Calculated properties

1. two-atom system of uncharged Lu and Pt in free space, lowest electronic state found, unrestricted calculation: scalar-relativistic MP2 (remark: unlike r2SCAN's) net unpaired electron count at an internuclear distance of 0.9 Å 1
2. c-Si, defect pair of a substitutional Ga dopant and a substitutional Ga dopant, charge -1, spin 1/2, about D3d symmetry, nucleus: Si with 4 Si at 2.34 to 2.36 Å, 3.88 Å from the atom with the most spin, mean of 12 alike: HSE (remark: the isotropic part lacks core polarization) isotropic part of the ²⁹Si hyperfine tensor 1.11 MHz, A$_{dip}$(²⁹Si) (A∥ = A$_{iso}$ + 2A_dip) 0.15 MHz
3. c-CH$_2$CH$_2$CH$_2$CH$_2$CHCH adsorbed on TiSi(210) with Si termination (cell axes b < c < a): rev-vdW-DF2 max. C-C bond length (adsorbate) 1.53 Å
4. Pd [Fm$\bar{3}$m], C in an interstitial position, lowest-energy site, C coordinated by 6 Pd, C from CH$_4$ with H$_2$ released: r2SCAN+rVV10 on rescaled r2SCAN geometries (remark: the same calculation in r2SCAN missed its lab check on heats of solution; run without spin, though r2SCAN would give the crystal moments) dissolution energy neglecting zero-point vibrations 1.64 eV, E$_{sol}$ incl. r2SCAN ZPE 1.07 eV
5. the gas-phase dissociative electron attachment e⁻ + InEtCl2 → InCl2 + C2H5⁻: PBE0-D3(BJ)//ωB97X-D3(BJ) (remark: not checked against measurements) thermochemical threshold at 0 K 2.75 eV
6. F-doped amorphous In-Zn-O (one F_O, In:Zn = 5:1), O site, pre-defect bonds to In of 2.04/2.06/2.08 Å, E$_F$ = E$_C$, vs. ½F$_2$ and ½O$_2$: HSE (remark: a learned potential made the glass; not checked against measurements; one site in one model; a lower form of another sort isn't counted) defect formation energy E^f[X^q] for q = +1 -1.56 eV
7. monoclinic HfO2 [P21/c], Pd on Hf's site, net spin 0 μB at charge -2 and 1 μB at charge -3: HSE (remark: such values missed their lab check) energy released on relaxing charge state -2 from the equilibrium geometry of charge state -3 to its own 1.34 eV, Huang–Rhys factor in charge state -2, starting from the geometry of charge state -3 26, effective phonon energy ħΩ in charge state -2, along the -2/-3 configuration coordinate 47 meV, energy released on relaxing charge state -3 from the equilibrium geometry of charge state -2 to its own 1.31 eV, Huang–Rhys factor in charge state -3, starting from the geometry of charge state -2 28, effective phonon energy ħΩ in charge state -3, along the -2/-3 configuration coordinate 42 meV
8. dissociative electron ionisation of an isolated CH$_3$Br molecule into CH$_3$⁺, atomic bromine and 2 outgoing electrons: PBE0-D3(BJ)//ωB97X-D3(BJ) thermochemical threshold at 0 K 12.93 eV
9. gas-phase dissociative electron attachment e⁻ + Ge(OH)(OtBu) → Ge(OtBu) + OH⁻: ωB97M-V//ωB97X-D3(BJ) (remark: not checked against measurements) thermochemical threshold at 0 K 2.80 eV
10. amorphous SiO$_2$ with 4.1×10¹⁴ OH/cm², reaction WF6 → WF5* + F* at a full inhibitor layer of acetic acid (bound by AcOH + OH* → C2H3O2* + H2O; 3.4 per nm²), lateral cell area: 1.45 nm²: r2SCAN+rVV10 (remark: not checked against measurements; one patch of a glass that a learned potential made; other bonds change too; the slab has a lower form) ΔE$_{rxn}$ (separated reactants → adsorbed products) -0.21 eV
11. aqueous conversion of [Sr(C2O4)(H2O)6] (dodecahedral, singlet, ligand bound by 2 carboxyl O) to [Sr(C2O4)(H2O)7] (square antiprismatic, singlet, ligand bound by 1 carboxyl O), balanced by liquid water; ligand, in any protonation state: oxalate: ωB97M-V/SMD//B3LYP-D4 with 12 explicit outer waters and a learned potential's vibrations (remark: not checked against measurements; unsure by about 10 kJ/mol) standard Gibbs energy change at 25 °C 6.0 kJ/mol
12. two-atom system of uncharged Li and Ge in free space, lowest electronic state found, relative to the separated-atom limit: scalar-relativistic Hartree-Fock (remark: not checked against measurements) interaction energy ΔE$_{int}$ at 1.3 Å 8.345 eV, interaction energy ΔE$_{int}$ at 1.4 Å 5.880 eV, interaction energy ΔE$_{int}$ at 1.5 Å 3.867 eV, interaction energy ΔE$_{int}$ at 1.6 Å 2.341 eV, interaction energy ΔE$_{int}$ at 1.8 Å 0.373 eV, interaction energy ΔE$_{int}$ at 2 Å -0.631 eV
13. an isolated pair of neutral Tc and Os atoms, lowest electronic state found, relative to the separate atoms: scalar-relativistic CCSD(T) (remark: not checked against measurements; lacks spin-orbit coupling, which matters here) interaction energy ΔE$_{int}$ at 1.2 Å 82.73 eV, interaction energy ΔE$_{int}$ at 1.3 Å 47.30 eV, interaction energy ΔE$_{int}$ at 1.4 Å 26.02 eV, interaction energy ΔE$_{int}$ at 1.5 Å 13.13 eV, interaction energy ΔE$_{int}$ at 1.6 Å 5.505 eV
14. Ni3Pb2S2 [R-3m], r2SCAN structure: r2SCAN+SOC Sharvin conductance per unit area through the (0001) plane 0.199 ×10¹⁵ S/m², Sharvin conductance per unit area through the (10$\bar{1}$0) plane 0.240 ×10¹⁵ S/m², Sharvin conductance per unit area through the (11$\bar{2}$0) plane 0.237 ×10¹⁵ S/m², Sharvin conductance per unit area through the (10$\bar{1}$1) plane 0.235 ×10¹⁵ S/m²
15. CrB-type SrSi, r²SCAN geometry, c < a < b setting: PBEsol + Boltzmann transport with a constant mean free path (remark: the same calculation in r2SCAN missed its lab check; the mean Hall coefficient's sign depends on the scattering that is assumed; so anisotropic that a polycrystal's value can lie far from the mean) ordinary R$_H$ at 295 K (H ∥ a, low-field limit, negative if electron-like) -14.9 ×10⁻¹⁰ m³/C, normal Hall coefficient at 295 K (low field along b, negative for n-type conduction) 8.90 ×10⁻¹⁰ m³/C, ordinary Hall resistivity per unit field ρ$_H$/B at 295 K for weak B along c (negative for electron-like conduction) 0.613 ×10⁻¹⁰ m³/C, direction-averaged ordinary low-field Hall coefficient R$_H$ at 295 K (negative for electrons) -1.79 ×10⁻¹⁰ m³/C
16. free-standing h-BN monolayer with one B vacancy and one Li adatom, at 2% biaxial tensile strain, adsorption site, 71-atom periodic sheet: r2SCAN+rVV10 energy of the highest occupied state referenced to the atom-side vacuum level -5.76 eV, LUMO energy relative to the vacuum level on the atom's side -4.38 eV
17. amorphous In-Ga mixed oxide with a molar In-to-Ga ratio of 3:1, hydroxyl's O at interstitial H (charge +1): r2SCAN ΔSCF (remark: a learned potential made the glass; some sites aren't minima in HSE06; some sites include a lasting rearrangement of the glass) 1-sigma scatter of the oxygen 1s core-electron binding energy shift (ΔCEBE) across 16 sites 0.30 eV
18. zinc indium gallium oxide (ZnInGaO$_4$) [R3m], vacancy on the O sublattice, ordered cell, site: O (nearest neighbors 1 Zn, 3 In), charge state: 0: HSE (remark: a lower structure may have been missed; this charge state may not be the stable one) distance from the vacancy to the nearest Zn atom 1.76 Å, distance from the vacancy to the nearest In atom 2.14 Å, vacancy–In distance (2nd to 3rd nearest In atoms) 2.16 Å
19. amorphous Ga$_2$O$_3$ (a-Ga$_2$O$_3$), Ga atom (with a share of the trapped electrons; neighbours O at 1.87, 1.96 and 2.02 Å; nearest metal Ga at 2.63 Å; 1.26 Å from the defect) at an O vacancy (charge 0; the missing O was bonded to 2 Ga; nearest metals Ga at 1.3 Å, Ga at 1.6 Å, Ga at 3.0 Å, Ga at 3.5 Å and Ga at 3.7 Å): r²SCAN (remark: such values missed their lab check; a learned potential made the glass; includes a lasting rearrangement of the glass) gallium-71 quadrupolar coupling C_Q -30.6 MHz, EFG asymmetry parameter η 0.66
20. Rh2Ge [Pnma], r2SCAN structure, axes b < a < c: HSE ⟨v$_F$⟩ 3.53 ×10⁵ m/s
21. RuAl [Pm-3m], Co on Al's site: r²SCAN (remark: it's magnetic in only some functionals) defect relaxation volume (216-site supercell) -1.2 Å^3, distance from the point-defect atom to the closest ruthenium atom 2.55 Å, Bader net charge of the cobalt atom forming the defect 0.33 e, local magnetic moment of the Co defect atom, positive when parallel to the cell's total moment 2.12 μB
22. gaseous AsEt3, name: triethylarsine: r2SCAN-D4//ωB97X-D3(BJ) adiabatic ionisation potential (AIP) 7.52 eV
23. BCl$_3$ adsorbate on NH$_2$/NH-terminated β-Si$_3$N$_4$(0001) (6.0 NH$_2$ nm⁻², 6.0 NH nm⁻²), molecular adsorption, coverage 0.67 nm⁻²: r2SCAN+rVV10 shortest bond from adsorbate B to surface N 1.57 Å, shortest H···Cl hydrogen-bond distance (surface N-H donor) 2.52 Å, largest-magnitude change in B-Cl bond length on adsorption (signed) 0.125 Å
24. amorphous mixed oxide of indium, gallium and zinc in the atomic proportions 2:2:1, In atom (bonded to 6 O at 2.06 to 2.45 Å) (the lower in coupling of 2 such), no defects, quench #6: HSE06 on r2SCAN geometries (remark: such values missed their lab check, which had only other elements; a learned potential made the glass) ¹¹⁵In NQCC (C_Q) -208 MHz